First-principles data

With r²SCAN, we obtain for BaAuSi in Immm a ΔH_f of -0.68 eV atom⁻¹. Calculations on La2Ni2In in Cmmm, no. 65 with GGA-PBE yield a ΔH_f of -0.46 eV atom⁻¹. With r²SCAN, we obtain for BaAg2SiSe4 in I-42m, no. 121 a ΔH_f of -0.93 eV atom⁻¹. With r²SCAN, we obtain for YAuSb in F-43m a ΔH_f of -0.81 eV atom⁻¹.